When a surface O atom (bonded to 3 Zr; 2.5 Å below the surface's top heavy atom; one of 3 alike) of bare monoclinic ZrO2(-111) is calculated with PBEsol ΔSCF on r²SCAN+rVV10 geometries (remark: its lab check passed, but had no case like this), the core-level O 1s binding energy (from the vacuum level, calibrated to one measured line) is 535.18 eV and the core-level O 1s binding-energy shift (relative to the substrate's own line) is -0.16 eV.
When an In atom (neighbours O at 2.04, 2.04, 2.12 and 2.15 Å; nearest metal Ga at 2.94 Å; 2.48 Å from the defect) at an O vacancy (charge +2; the missing O was bonded to 2 In and 2 Zn; nearest metals Zn at 2.0 Å, In at 2.2 Å, In at 2.5 Å, Zn at 2.6 Å and Ga at 3.1 Å) in amorphous InGaZnO4 is calculated with LAK ΔSCF on r²SCAN geometries (remark: not checked against measurements; a learned potential made the glass; includes a lasting rearrangement of the glass; without the cell's charged background, about 0.2 eV higher per unit of positive charge), the core-level In 3d binding-energy shift (relative to its element's mean in the defect-free film) is 0.89 eV.
We ran ωB97X-V on the transition state of the gas-phase reaction MoOCl4 + SiF(OH)(OSiH3)2 → Mo(OSiF(OSiH3)2)(OH)Cl4 (singlet path; second reactant: a molecular model of a silanol beside a fluoride; surface modeled: silica) and found that its magnitude of the imaginary frequency is 1149 cm-1 and its total Hirshfeld charge on the first reactant's atoms is 0.13 e.
We ran harmonic transition-state theory on r²SCAN+rVV10//rev-vdW-DF2 on the reaction CH3CH2OH* + Cl* → CH3CH2O* + HCl* on Cu(111) (remark: the same calculation in rev-vdW-DF2 missed its lab check on barriers) and found that its log10 of the backward rate constant in s⁻¹ (300 °C, per site at unit coverages) is 11.4.
We ran HSE06 ΔSCF on an added F atom (bonded to 2 In at 2.10 to 2.17 Å with an angle of 175°; 1.3 Å into the amorphous InGaZnO4 from the interface) at an O vacancy with added 2 F (charge 0; 1.3 Å into the amorphous InGaZnO4 from the interface) in a stack of amorphous SiO2 on amorphous InGaZnO4 (remark: atoms' shifts narrowly missed their lab check; one small model of the interface) and found that its core-level F 1s binding energy (from the valence band maximum of amorphous InGaZnO4, calibrated to one measured line) is 682.35 eV.
We ran r²SCAN with semicore states on a Zn atom (bonded to 4 O at 1.90 to 2.04 Å) (the lower in coupling of 2 such) in amorphous mixed oxide of indium, gallium and zinc in the atomic proportions 1:1:4 (defect-free, melt-quenched sample 1) (remark: such values missed their lab check; a learned potential made the glass) and found that its quadrupole coupling C_Q of ⁶⁷Zn is -19.4 MHz.
When the point defect Co_C in diamond (C) (net charge +1 per defect, number density 1 x 10^20/cm^3, scattering by free charge carriers excluded) is calculated with PBEsol (partly with r²SCAN force constants) + T-matrix and Boltzmann transport (remark: the same calculation in r2SCAN missed its lab check on dopants that give free carriers; from a small supercell, whose images affect the defect strongly), the lattice thermal conductivity at 300 K (with only the defect's mass change) is 665 W/(m K) and the lattice thermal conductivity at 300 K (with only the defect's force-constant change) is 987 W/(m K).
We ran DFT (LDA) on polar orthorhombic (Pca2_1) ZrO2, Ca on 3.12% of cation sites, compensating O vacancies on 1.56% of O sites, uncompensated O vacancies on 1.56% of O sites (cell and ions relaxed to zero stress, single Zr31CaO62 SQS cell, single-domain state, 1 along the long axis, 3 along P measured from the fluorite phase) (remark: not checked against measurements) and found that its elastic constant C44 is 79 GPa, its elastic constant C55 is 82 GPa and its elastic constant C66 is 113 GPa.
We ran one-shot HSE06 on r²SCAN+rVV10 orbitals and geometries on a free-standing (001) slab of polar orthorhombic (Pca21) HfO2 with 6 cation layers (polarization along c, 1×2 surface cell, positive and negative polar surfaces bearing 2 OH⁻ and 2 H⁺ respectively, Be-doped (1 on Hf sites, with 1 O vacancy, per 52 Å² cell), dopants in the surface cation layer on the negative side) (remark: not checked against measurements; includes a lasting rearrangement of the host) and found that its solution energy (taking up wurtzite BeO and giving off monoclinic HfO2) is -0.190 eV per Be.
When the reaction RuCp(CO)* → Ru(Cp)* + CO* on Ru(10-15) is calculated with harmonic transition-state theory on optB88-vdW//rev-vdW-DF2 (remark: the same calculation in rev-vdW-DF2 missed its lab check on barriers), the log10 of the forward rate constant in s⁻¹ (200 °C) is 10.2, the log10 of the forward rate constant in s⁻¹ (300 °C) is 10.7, the log10 of the forward rate constant in s⁻¹ (400 °C) is 11.1 and the log10 of the backward rate constant in s⁻¹ (300 °C, per site at unit coverages) is 10.1.
We ran ωB97M-V/SMD//B3LYP-D4 on the second intermediate in the aqueous cleavage of the Sn-N bond of Sn(OH)3-NHSn(OH)3 (a cluster model of the oxidised surface of a nitride of Sn) by HF2⁻ (3 further explicit waters, etchant at 1 mol/L, a path on which the metal first binds the new group; at this point: with the bond whole and a new group other than water on the metal) and found that its Sn-N Wiberg bond order (bond to the leaving group) is 0.44, its intrinsic atomic orbital charge on the central Sn is 2.00 e and its intrinsic atomic orbital charge on the leaving N is -0.96 e.
We ran optB88-vdW//r²SCAN+rVV10 on the reaction MoCl5 → MoCl4* + Cl* at a full inhibitor layer of trichloro(propyl)silane (bound by Si(nPr)Cl3 → SiC3H7Cl2* + Cl*; 1.7 per nm²), less one molecule per cell, on bare TiN(100) surface (1.78 nm² of surface per supercell) (remark: not checked against measurements; an unconfirmed saddle; its electronic state is in doubt) and found that its transition-state energy (relative to the separated reactants) is -4.38 eV, its activation barrier (from the adsorbed state) is 0.91 eV and its shift of the transition-state energy by the inhibitor (inhibited less uninhibited surface, each at its best site) is 0.69 eV.
We ran rev-vdW-DF2 on r²SCAN+rVV10 geometries on single-atom Pb on a suspended graphene monolayer with a 21.8° misorientation tilt grain boundary built from pentagons and heptagons (remark: the same calculation in r2SCAN+rVV10 missed its lab check) and found that its binding energy (at its deepest site, against the free atom, positive if bound) is 0.89 eV, its energy relative to the free atom (at the transition state for passing through) is 8.47 eV, its energy relative to an adatom on the pristine sheet (at its deepest site) is -0.43 eV and its energy relative to an adatom on the pristine sheet (at the transition state for passing through) is 8.94 eV.
We ran RPBE on F solute atom at the Σ3 (112) symmetric tilt grain boundary about [1-10] in fcc Ir (1 solute atom per 0.72 nm²) (remark: only its sign in r2SCAN was checked against measurements) and found that its Rice-Wang change in the work of separation per solute atom (negative if embrittling) (solute left where the cleavage finds it) is -2.07 eV.
We ran DFT (PBEsol) on phosphorus substituted for titanium at the (011) twin boundary in C54-structured TiSi2 (one solute per 1.13 nm² of boundary, lattice parameters ordered a < b < c) (remark: not checked against measurements; the fracture surfaces are metastable) and found that its Rice-Wang change in the work of separation per solute atom (negative if embrittling) (solute at its most stable site on either fracture surface) is -2.64 eV.
When an O atom (bonded to H and C, and to Zn of the surface; donating an H bond to O) of intact adsorbed acetic acid on hydroxylated wurtzite ZnO(0001) surface with 5.6 OH per nm² in bridge sites (areal coverage of 0.92 per square nanometer) is calculated with HSE06 ΔSCF on r²SCAN+rVV10 geometries (remark: not checked against measurements; the slab has an unscreened polarization field; at best metastable, as a reacted form is lower; a bond of the surface opens), the core-level O 1s binding-energy shift (relative to O bonded to H and C in gaseous AcOH) is -4.75 eV.
When GaMe3/Co(0001) (bare surface) (molecularly adsorbed at 1.19 per nm²) is calculated with r²SCAN+rVV10 (remark: at best metastable, as a reacted form is lower in r2SCAN+rVV10), the shortest bond from adsorbate Ga to surface Co is 2.57 Å, the shortest bond from adsorbate C to surface Co is 2.34 Å, the largest change in Ga-C bond length on adsorption is 0.112 Å and the largest change in C-H bond length on adsorption is 0.025 Å.
When the gas-phase reaction GeMe3(NMe2) → GeMe3 + NMe2 is calculated with a collision-limit estimate on r²SCAN-D4//PBE0-D3(BJ) (remark: not checked against measurements), the log10 of an upper bound on the high-pressure rate constant in s⁻¹ (200 °C) is -12.1, the log10 of an upper bound on the high-pressure rate constant in s⁻¹ (300 °C) is -6.6 and the log10 of an upper bound on the high-pressure rate constant in s⁻¹ (400 °C) is -2.7.
When a lone H ad-atom on W(110) is calculated with RPBE (remark: the same calculation in r2SCAN+rVV10 missed its lab check on barriers), the hopping diffusion barrier in the easiest direction is 0.064 eV and the hopping diffusion barrier in the second easiest direction is 0.234 eV.
We ran PBE0-D3(BJ) on gaseous Al(CH2CHCH2)(CH3)2 and found that its dipole moment is 0.73 D, its HOMO energy is -6.56 eV, its calculated HOMO-LUMO gap is 5.96 eV, its zero-point energy is 370.7 kJ/mol and its standard entropy at 298 K is 398 J/(mol K).
When the Ti_Si–V_N center in beta-Si3N4 (charge -3, spin 1, on the N site with 3 Si at a mean 1.74 Å, about Cs symmetry, nucleus: Ti with 3 N at 2.02 to 2.11 Å and 2 Si at 2.48 Å, part of the defect and with the most spin) is calculated with PBEsol on HSE06 geometries (remark: transition-metal guests' couplings missed their lab check; the ground state is unsure; the orbital term is left out, and may be large), the axial ⁴⁷Ti hyperfine coupling b (A∥ = a + 2b) is -4.26 MHz.
When the B_Ga–B_Ga center in gallium nitride (GaN) (charge +1, spin 1/2, about C1 symmetry, nucleus: B with 3 N at 1.52 to 1.53 Å, part of the defect, 2.92 Å from the atom with the most spin) is calculated with hybrid DFT (HSE06) (remark: in a test radical the isotropic part was over 25% off the all-electron value), the isotropic ¹¹B hyperfine coupling a is -0.28 MHz and the axial ¹¹B hyperfine coupling b (A∥ = a + 2b) is 0.71 MHz.
When an isolated pair of neutral Ni and La atoms (lowest electronic state found) is calculated with scalar-relativistic r²SCAN, the energy of the next electron configuration found above the lowest (0.45 Å apart) is 0.39 eV, the energy of the next electron configuration found above the lowest (0.5 Å apart) is 0.81 eV, the energy of the next electron configuration found above the lowest (0.6 Å apart) is 0.39 eV, the energy of the next electron configuration found above the lowest (0.7 Å apart) is 0.32 eV, the energy of the next electron configuration found above the lowest (0.8 Å apart) is 0.43 eV and the energy of the next electron configuration found above the lowest (0.9 Å apart) is 0.26 eV.
We ran HSE06 ΔSCF on r²SCAN geometries on an O atom (neighbours Ga at 1.88 Å (which has 4 O), Zn at 2.03 Å (4 O), Zn at 2.05 Å (4 O); 3.58 Å from the defect) at an O vacancy (charge +2; the missing O was bonded to 1 In and 2 Ga; nearest metals In at 1.8 Å, Ga at 2.1 Å, Ga at 2.9 Å, Zn at 3.2 Å and Ga at 3.3 Å) in amorphous In-Ga-Zn oxide (In:Ga:Zn = 1:2:1) (remark: not checked against measurements; a learned potential made the glass; without the cell's charged background, about 0.2 eV higher per unit of positive charge) and found that its core-level O 1s binding-energy shift (relative to its element's mean in the defect-free film) is 0.53 eV.
When gaseous GeH(OH) (name: hydrido(hydroxo)germanium) is calculated with ωB97X-D3(BJ), the Hirshfeld charge on the Ge atom is 0.28 e, the Hirshfeld charge on the lone H on the central Ge is -0.10 e and the Hirshfeld charge on the hydroxo ligand is -0.18 e.
When gaseous VO(OH)⁻ (anion of: hydroxooxovanadium) is calculated with ωB97M-V//ωB97X-D3(BJ), the ground-state spin multiplicity is 4.
When CH3CH2CH2* → CH3CHCH2* + H* on Ni(111) is calculated with harmonic transition-state theory on optB88-vdW//rev-vdW-DF2 (remark: the same calculation in rev-vdW-DF2 missed its lab check on barriers), the log10 of the forward rate constant in s⁻¹ (200 °C) is 11.5, the log10 of the forward rate constant in s⁻¹ (300 °C) is 11.7, the log10 of the forward rate constant in s⁻¹ (400 °C) is 11.9 and the log10 of the backward rate constant in s⁻¹ (300 °C, per site at unit coverages) is 7.7.
We ran RPBE//rev-vdW-DF2 on CH3C(CH)CH* → CH3C(C)CH* + H* on Al/Sc-terminated Al3Sc(111) (remark: not checked against measurements) and found that its reaction energy (each species adsorbed separately) is 0.58 eV.
When the etch step (*O)SiF3 + HCl(g) → *OH + SiClF3(g) (HCl breaking the last Si-O back bond; once the site has reacted with 2 HF) on OH-terminated a-SiO2, 4.1 OH/nm² (site with one Si atom initially bonded to three F (1.57, 1.57, 1.57 Å) and one O (1.59 Å), 1.45 nm² surface cell) is calculated with RPBE//r²SCAN+rVV10 (remark: r2SCAN+rVV10 missed its lab check on barriers; one patch of a glass that a learned potential made; one site of one small amorphous model; the surface is metastable, as it has a lower form), the activation barrier (from the adsorbed state) is 1.58 eV, the transition-state energy (relative to the separated reactants) is 1.40 eV and the reverse barrier (from the adsorbed products) is 1.13 eV.
We ran DFT (r2SCAN) on wurtzite AlN with 16.7% Mg and 16.7% Ti on the cation sublattice ((0001) film, +1% biaxial strain, one Al32Mg8Ti8N48 SQS) (remark: not checked against measurements) and found that its longitudinal sound speed along c at open circuit is 9.12 km/s.
We ran transition-state theory on r²SCAN+rVV10 on the reaction O-H* + Ru(EtCp)2 → O-Ru(EtCp)* + EtCpH (Ru(EtCp)2 = bis(ethylcyclopentadienyl)ruthenium) on amorphous Si2N2O surface terminated with 1.7 NH2, 3.4 OH and 3.4 NH groups per nm² (1.18 nm² supercell, gas pressure 10 Pa) (remark: this method missed its lab check on sticking probabilities; its edge-sharing tetrahedra may be unusually reactive; one patch of a glass that a learned potential made; the slab has a lower form) and found that its log10 of the prefactor of the reaction from the adsorbed state in s⁻¹ (250 °C) is 12.0 and its log10 of the rate constant of the reaction from the adsorbed state in s⁻¹ (250 °C) is -7.7.
We ran binary-encounter-Bethe (BEB) theory on Hartree-Fock orbitals with an ωB97M-V threshold on gaseous HfCl(NH2)2 (name: diamidochlorohafnium) (remark: not checked against measurements; Hartree-Fock's electronic state may differ from DFT's) and found that its total electron-impact ionization cross section at 8 eV is 0.305 Å², its total electron-impact ionization cross section at 10 eV is 0.711 Å², its total electron-impact ionization cross section at 12 eV is 1.23 Å², its total electron-impact ionization cross section at 15 eV is 2.85 Å², its total electron-impact ionization cross section at 20 eV is 5.75 Å² and its total electron-impact ionization cross section at 30 eV is 9.46 Å².